At the DFT-r2SCAN level, PdPtAg2 (P6_3/mmc, hexagonal) shows a colour CIELAB (L*) of 81, a colour CIELAB (a*) of 2, a colour CIELAB (b*) of 6 and a colour CIELAB (C*) of 6.